Computed values

| Formula | Space group | Method | Remark | Energy of formation [eV/atom] |
|---|---|---|---|---|
| SnPdAuAg | F$\bar{4}$3m, no. 216 | PBEsol | - | -0.23 |
| Y4SnC2Bi | P-6m2 | r²SCAN+D3(BJ)-ATM | doubtful: it includes the strain energy of another functional's geometry | -0.77 |
| ScCaB$_4$ | P6/mmm, no. 191 | optB86b-vdW | doubtful: it includes the strain energy of another functional's geometry | -0.57 |
| ZrSn4S2Se8 | Cm | SevenNet-0+D3(BJ) (machine-learned potential) | - | -0.62 |
| Sc5GaTe4 | I4/m | MACE-MPA-0 (machine-learned potential) | - | -1.06 |
| ScGe | I41/amd | r²SCAN+SOC | doubtful: it includes the strain energy of another functional's geometry | -0.89 |
| SrCaZr2N4 | Imma | r²SCAN-L | doubtful: it includes the strain energy of another functional's geometry | -1.37 |
| Cu$_2$PtY$_3$Cd$_2$Mg | Amm2, no. 38 | PET-OMat-S (machine-learned potential) | - | -0.47 |
| SnIn$_5$As$_3$Te | P1, no. 1 | PET-OMat-S (machine-learned potential) | - | -0.19 |
| RuCo$_3$Ni$_2$Si$_4$ | P2/m, no. 10 | MACE-MPA-0 (machine-learned potential) | - | -0.41 |
| Co$_6$TaSi$_6$ | P6/mmm, no. 191 | HSE06 | doubtful: it includes the strain energy of another functional's geometry | -0.30 |
| GaNb$_4$C$_2$P | P$\bar{6}$m2, no. 187 | r2SCAN | - | -0.78 |